Simulation summary

LDA on r2SCAN+rVV10 geometries predicts that an isolated slab of 4 cation layers cleaved from bulk rutile TiO₂ (P42/mnm) along the (110) plane (2×1 cell, with 1 NH3 taken up on each face per 38 Å² cell) (remark: not checked against measurements; these methods wrongly put other TiO2 phases below rutile) has an energy relative to the bulk rutile (P42/mnm) phase and free NH3 at 0 K of 59.1 meV per cation.